First-principles data

| Crystal | System | Method | Remark | Hf–N distance between the reacting atoms in the transition state [angstrom] | N–W distance between the reacting atoms in the transition state [angstrom] |
|---|---|---|---|---|---|
| bare W(110) slab | reaction Hf(NMe2)4 → Hf(NMe2)3* + NMe2* (Hf(NMe2)4 = tetrakis(dimethylamido)hafnium) at a full inhibitor layer of benzoic acid (bound by PhCOOH → C7H5O2* + ½ H2; 2.0 per nm²), 1.48 nm² periodic slab model | r2SCAN+rVV10 | the inhibitors move aside, over an unknown barrier | 2.66 | 2.64 |